Simulation summary

## amorphous indium zinc oxide with an atomic In:Zn ratio of 1:3, Zn atom (bonded to 4 O; to 3 O without the defect; 2.53 Å from the defect) at interstitial H (charge -1; as a hydroxyl; nearest metals Zn at 2.2 Å, In at 2.4 Å, Zn at 2.5 Å, In at 2.6 Å and Zn at 2.6 Å)
HSE06 on r²SCAN geometries results
remark: such values missed their lab check; a learned potential made the glass; it may ionize in a larger cell; metals trap two of the electrons, and in HSE06 such forms are almost never as stable as charge +1; includes a lasting rearrangement of the glass
quadrupole coupling C_Q of ⁶⁷Zn: -25.9 MHz